zirconium niobium vanadium nitride ZrNbVN3 (Cm, no. 8) | DFT-HSE06 | DOS within ~0.2 eV of EF: 0.449 states/eV per atom
intermetallic Ta4WRu (P4/mmm, no. 123) | HSE12s | DOS within ~0.2 eV of EF: 0.400 states/eV per atom